* Cs4H4S2TeSe (space group Cm, #8): r2SCAN+D3(BJ) (remark: doubtful: it includes the strain energy of another functional's geometry) energy relative to the composition-weighted average of Cs2H2SSe and Cs2H2STe in their Pm forms 1.379 meV/atom